At the BLYP level, HfSi2O6 in C222 shows a V/N of 17.5 A^3/atom.